When Au<sub>2</sub>Ag<sub>3</sub> (I4/mmm) is calculated with DFT-PBEsol, the density of states within about 0.4 eV of the Fermi energy is 0.242 states/eV per atom.

We ran DFT-HSE06 on a neutral Cu-on-Al antisite (next to 12 Al) in CuAl7 (P1) (32-atom cell) and found that its density of states within about 0.4 eV of the Fermi energy is 0.285 states/eV per atom.

When a P dopant on a B site (PB) in MoB<sub>3</sub> (R-3m) (1 in 24) is calculated with DFT (LDA), the density of states within about 0.4 eV of the Fermi energy is 0.227 states/eV per atom.

We ran DFT-r2SCAN on H substituting for O (next to 2 Cu) in Sr2CuO3 (Immm) (3.7% H) and found that its density of states within about 0.4 eV of the Fermi energy is 0.143 states/eV per atom.

When CaPd<sub>4</sub>Ga<sub>6</sub> (P-6m2) is calculated with DFT-HSE06, the density of states within about 0.4 eV of the Fermi energy is 0.297 states/eV per atom.

We ran DFT-PBEsol on neutral antisite Sb on the Sr sublattice (SbSr) in Sr<sub>2</sub>PdPt<sub>3</sub>Sb<sub>4</sub> (P-4m2) (30-atom cell) and found that its density of states within about 0.4 eV of the Fermi energy is 0.428 states/eV per atom.

When neutral antisite Sn on the Ni sublattice (SnNi) in NiSn<sub>2</sub> (Fm-3m) (24-atom cell) is calculated with DFT-PBEsol (remark: doubtful), the density of states within about 0.4 eV of the Fermi energy is 0.480 states/eV per atom.

We ran DFT-r2SCAN on an As dopant on a Ge site (AsGe) in BaIrGe (P4/nmm) (1 in 16) and found that its density of states within about 0.4 eV of the Fermi energy is 0.524 states/eV per atom.

When MoAs<sub>2</sub> (Cmc2<sub>1</sub>) is calculated with DFT-HSE06, the density of states within about 0.4 eV of the Fermi energy is 0.157 states/eV per atom.

We ran DFT-PBEsol on a Pb dopant on a Nb site (PbNb) in Cr3Si-type Nb<sub>3</sub>Pt (4.17% Pb) and found that its density of states within about 0.4 eV of the Fermi energy is 0.979 states/eV per atom.

We ran HISS on CaPd4P2 (P42/mnm) and found that its density of states within about 0.4 eV of the Fermi energy is 0.400 states/eV per atom.

When a Nb dopant on an Al site (NbAl) in B2 PdAl (Pm-3m) (1 in 16) is calculated with DFT-r2SCAN, the density of states within about 0.4 eV of the Fermi energy is 0.414 states/eV per atom.

We ran DFT-HSE06 on Mg<sub>2</sub>RuGa (P6<sub>3</sub>/mmc) and found that its density of states within about 0.4 eV of the Fermi energy is 0.422 states/eV per atom.

When CaMg2Y3 (P4/mmm) is calculated with DFT-HSE06, the density of states within about 0.4 eV of the Fermi energy is 0.818 states/eV per atom.

When a neutral Zr vacancy defect (VZr) in Zr<sub>2</sub>MoCu (Fm-3m) (32-atom cell) is calculated with DFT-PBEsol, the density of states within about 0.4 eV of the Fermi energy is 0.740 states/eV per atom.

When a Cu dopant on a vanadium site (Cu<sub>V</sub>) in CsCl-type VRu (1 in 16) is calculated with DFT-r2SCAN, the density of states within about 0.4 eV of the Fermi energy is 1.224 states/eV per atom.

We ran DFT-r2SCAN on Ni<sub>6</sub>Ag<sub>2</sub>CoCu<sub>3</sub>Sn<sub>4</sub> (Cm) and found that its density of states within about 0.4 eV of the Fermi energy is 0.546 states/eV per atom, its spin polarisation in the vicinity of the Fermi level is -11.02 % and its maximum local spin moment is 1.836 μ_B.

We ran r²SCAN+SOC on a neutral Mo-on-Zr antisite (site 2 of 4) in HfZr4MoN6 (Pm) (24-atom cell) and found that its density of states within about 0.4 eV of the Fermi energy is 0.428 states/eV per atom.

We ran MS1 on TaV5Si2 (P-4m2) and found that its density of states within about 0.4 eV of the Fermi energy is 1.118 states/eV per atom and its enthalpy of mixing ΔH<sub>mix</sub> from the Pm-3n end members V<sub>3</sub>Si and Ta<sub>3</sub>Si is 27.29 meV per atom.

When V<sub>6</sub>W<sub>5</sub>Mo (C2/m) is calculated with DFT-r2SCAN, the density of states within about 0.4 eV of the Fermi energy is 0.877 states/eV per atom.

We ran r²SCAN+SOC on a Zr dopant on a Sb site (ZrSb) in famatinite Cu<sub>3</sub>SbS<sub>4</sub> (I-42m) (1 in 4) and found that its density of states within about 0.4 eV of the Fermi energy is 0.383 states/eV per atom.

We ran HISS on a Ti dopant on a Nb site (Ti<sub>Nb</sub>) in NbVSb<sub>4</sub> (Cm) (1 in 6) and found that its density of states within about 0.4 eV of the Fermi energy is 0.182 states/eV per atom.

We ran DFT-PBEsol on a Ta dopant on a Hf site (TaHf) in Hf<sub>2</sub>AsP (R-3m) (1 in 32) and found that its density of states within about 0.4 eV of the Fermi energy is 0.393 states/eV per atom.

We ran DFT-HSE06 on neutral antisite Au on the Cu sublattice (AuCu) (site 1 of 7) in RhAuCu<sub>14</sub> (Amm2) (48-atom cell) and found that its density of states within about 0.4 eV of the Fermi energy is 0.262 states/eV per atom.

We ran DFT-r2SCAN on TaPt<sub>2</sub>S<sub>2</sub>Se<sub>4</sub> (Cm) and found that its density of states within about 0.4 eV of the Fermi energy is 0.365 states/eV per atom.

When an Y dopant on a Sc site (YSc) (next to 1 Fe, 6 Sc and 7 Zn) in Sc<sub>6</sub>FeZn<sub>5</sub> (C2/m) (1 in 12) is calculated with DFT-PBEsol, the density of states within about 0.4 eV of the Fermi energy is 0.708 states/eV per atom.

When a neutral Ni vacancy defect (VNi) (next to 2 Ni and 6 Sn) in Ni<sub>3</sub>Sn<sub>4</sub> (R-3m) (28-atom cell) is calculated with DFT-PBEsol, the density of states within about 0.4 eV of the Fermi energy is 0.417 states/eV per atom.

When neutral antisite Al on the Mo sublattice (AlMo) in Mo<sub>2</sub>Al (P-3m1) (27-atom cell) is calculated with DFT-HSE06, the density of states within about 0.4 eV of the Fermi energy is 0.371 states/eV per atom.

We ran r²SCAN+SOC on a Ga dopant on an Al site (GaAl) in ZrRhAl<sub>2</sub> (P4/mmm) (1 in 16) and found that its density of states within about 0.4 eV of the Fermi energy is 0.537 states/eV per atom.

When a S dopant on a Te site (STe) (site 4 of 5) in Ti<sub>3</sub>Te<sub>5</sub> (P-1) (1 in 20) is calculated with DFT (LDA), the density of states within about 0.4 eV of the Fermi energy is 0.744 states/eV per atom.

We ran r²SCAN+rVV10 on a neutral Pd vacancy defect (VPd) (next to 6 Ag and 6 Pd) in Pd<sub>5</sub>Ag<sub>4</sub> (I4/mmm) (27-atom cell) and found that its density of states within about 0.4 eV of the Fermi energy is 0.607 states/eV per atom.

We ran DFT-r2SCAN on neutral antisite Fe on the Ta sublattice (FeTa) in TaFe<sub>4</sub>In (F-43m) (24-atom cell) and found that its density of states within about 0.4 eV of the Fermi energy is 0.727 states/eV per atom, its spin polarisation in the vicinity of the Fermi level is -28.10 %, its M<sub>tot</sub> per cell is 37.33 μ_B and its maximum local spin moment is 3.070 μ_B.